Computed values

ωB97X-D3(BJ) predicts that gaseous SiH(NCO) (name: hydrido(isocyanato)silicon) has a zero-point energy of 0.556 eV, a lowest harmonic wavenumber of 95 cm-1 and a highest harmonic wavenumber of 2359 cm-1. ωB97X-D3(BJ) gives gaseous HfCl4(NH3)⁺ (doublet, cation of: amminetetrachlorohafnium) a zero-point energy of 1.199 eV. ωB97X-D3(BJ) gives gaseous MoO2(NH2)⁻ (singlet, anion of: amidodioxomolybdenum) a zero-point energy of 0.825 eV, a lowest harmonic wavenumber of 100 cm-1 and a highest harmonic wavenumber of 3687 cm-1. ωB97X-D3(BJ) predicts that gaseous WFCl4⁺ (singlet, cation of: tetrachlorofluorotungsten) has a zero-point energy of 0.232 eV, a lowest harmonic wavenumber of 75 cm-1 and a highest harmonic wavenumber of 713 cm-1. ωB97X-D3(BJ) predicts that gaseous Sn(NH2)2⁺ (doublet, cation of: diamidotin) has a zero-point energy of 1.308 eV, a lowest harmonic wavenumber of 44 cm-1 and a highest harmonic wavenumber of 3680 cm-1. ωB97X-D3(BJ) gives gaseous W(tBu)Cl5 (name: (tert-butyl)pentachlorotungsten) a zero-point energy of 3.549 eV. ωB97X-D3(BJ) predicts that gaseous O2CH⁻ (singlet, anion of: the neutral radical of the formato ligand) has a zero-point energy of 0.552 eV. ωB97X-D3(BJ) predicts that gaseous CrO2Br (name: bromodioxochromium) has a zero-point energy of 0.195 eV. ωB97X-D3(BJ) gives gaseous Ni(PF3)3 (name: tris(trifluorophosphine)nickel) a zero-point energy of 0.867 eV. ωB97X-D3(BJ) gives gaseous Si(OH)3⁻ (singlet, anion of: trihydroxosilicon) a zero-point energy of 1.118 eV, a lowest harmonic wavenumber of 146 cm-1 and a highest harmonic wavenumber of 3911 cm-1. ωB97X-D3(BJ) gives gaseous Ni(MeCp)(OH)⁺ (doublet, cation of: hydroxo(methylcyclopentadienyl)nickel) a zero-point energy of 3.397 eV. ωB97X-D3(BJ) gives gaseous W(C6H6)(CO)2 (name: (benzene)dicarbonyltungsten) a zero-point energy of 3.251 eV.